Simulation summary

At the r2SCAN level, HgMo6S8 Chevrel phase shows a wavelength (dip in reflectance) of 540 nm and a reflectance (dip in reflectance) of 41 %.
At the r2SCAN level, Cu1 Mg2 Pt5 in No. 139 shows a wavelength (dip in reflectance) of 630 nm and a reflectance (dip in reflectance) of 60 %.